First-principles data

Cd₄Zn₂Se₅Te (P3m1) by PET-MAD-S 1.6 (machine-learned potential) -> GH 17.64 GPa, E_VRH 47.21 GPa, elastic modulus C11 70.40 GPa, elastic modulus C12 36.29 GPa, elastic modulus C13 33.43 GPa, elastic modulus C33 91.58 GPa
ZnPb₃S₄ (R-3m) by PET-OMAD-S (machine-learned potential) -> GH 11.65 GPa, E_VRH 32.83 GPa, elastic modulus C11 65.12 GPa, elastic modulus C12 60.34 GPa, elastic modulus C13 48.96 GPa, elastic modulus C33 102.3 GPa
ordered Cd₀.₅Mg₀.₅Se₀.₂₅Te₀.₇₅ (P3m1) by DFT-r2SCAN -> GH 14.07 GPa, E_VRH 37.86 GPa, elastic modulus C11 61.33 GPa, elastic modulus C12 33.76 GPa, elastic modulus C13 27.38 GPa
Fe11Si5 (Pm-3m) by MACE-MPA-0 (machine-learned potential) -> GH 98.68 GPa, E_VRH 256.0 GPa, elastic modulus C11 295.3 GPa, elastic modulus C12 167.7 GPa, elastic modulus C44 132.2 GPa, Poisson's ratio (Voigt–Reuss–Hill average) 0.297
SrCa2YTe4 (P2/m) by MACE-MPA-0 (machine-learned potential) -> GH 23.63 GPa, E_VRH 58.74 GPa, Poisson's ratio (Voigt–Reuss–Hill average) 0.243, polycrystalline longitudinal sound velocity 3.779 km s⁻¹, vt (polycrystal) 2.202 km s⁻¹, elastic Debye temperature θD 227.5 K
RbIn₃I₄ (Cmmm) by AM05 -> GH 5.79 GPa, E_VRH 15.21 GPa, Poisson's ratio (Voigt–Reuss–Hill average) 0.314, polycrystalline longitudinal sound velocity 2.197 km s⁻¹, vt (polycrystal) 1.145 km s⁻¹
Ta₃Ru (Pm-3n) by PET-OMat-S (machine-learned potential) -> GH 84.39 GPa, E_VRH 223.8 GPa, elastic modulus C11 373.0 GPa, elastic modulus C12 135.1 GPa, elastic modulus C44 66.89 GPa, Poisson's ratio (Voigt–Reuss–Hill average) 0.326
Sc₄Ga₃Ge (Pmm2) by MACE-MPA-0 (machine-learned potential) -> GH 45.97 GPa, E_VRH 114.7 GPa, Poisson's ratio (Voigt–Reuss–Hill average) 0.247, polycrystalline longitudinal sound velocity 5.325 km s⁻¹, vt (polycrystal) 3.086 km s⁻¹, elastic Debye temperature θD 376.6 K
Ca6SnSiO2 (P4/mmm) by SevenNet-l3i5 (machine-learned potential) -> GH 34.75 GPa, E_VRH 87.68 GPa, elastic modulus C11 111.0 GPa, elastic modulus C12 32.83 GPa, elastic modulus C13 40.60 GPa, elastic modulus C33 101.6 GPa
Cs₂ZrClBr₅ (I4mm) by DFT-PBEsol -> GH 6.16 GPa, E_VRH 15.63 GPa, elastic modulus C11 20.36 GPa, elastic modulus C12 5.20 GPa, elastic modulus C13 8.22 GPa
In₇P₄As₃ (R3m), R3m site ordering, fraction of unlike pairs = 29% by SevenNet-l3i5 (machine-learned potential) -> GH 27.50 GPa, E_VRH 70.36 GPa, elastic modulus C11 91.94 GPa, elastic modulus C12 35.20 GPa, elastic modulus C13 30.78 GPa, elastic modulus C33 100.8 GPa
ZrNi2Si2 (I4/mmm) by SevenNet-l3i5 (machine-learned potential) -> GH 55.17 GPa, E_VRH 150.4 GPa, elastic modulus C11 236.8 GPa, elastic modulus C12 144.3 GPa, elastic modulus C13 155.9 GPa, elastic modulus C33 264.3 GPa
Fe₅Ni₆Al (Immm) by PET-OMat-S (machine-learned potential) -> GH 81.94 GPa, E_VRH 209.7 GPa, Poisson's ratio (Voigt–Reuss–Hill average) 0.280, polycrystalline longitudinal sound velocity 5.771 km s⁻¹, vt (polycrystal) 3.192 km s⁻¹, elastic Debye temperature θD 471.4 K
ordered Zn₀.₄Cd₀.₆S₀.₆Te₀.₄ (R3m) by PET-OMAD-S (machine-learned potential) -> GH 19.15 GPa, E_VRH 51.33 GPa, elastic modulus C11 81.46 GPa, elastic modulus C12 38.42 GPa, elastic modulus C13 36.04 GPa, elastic modulus C33 99.68 GPa
LaNiO6Br (P312) by HISS (remark: not the ground state) -> GH 61.22 GPa, E_VRH 161.7 GPa, elastic modulus C11 254.1 GPa, elastic modulus C12 126.7 GPa, elastic modulus C13 96.92 GPa, elastic modulus C33 212.3 GPa
Ti₂Ni₃Cu₃ (R32) by EAM (force field) -> GH 18.74 GPa, E_VRH 53.10 GPa, elastic modulus C11 133.4 GPa, elastic modulus C12 99.62 GPa, elastic modulus C13 80.76 GPa, elastic modulus C33 167.5 GPa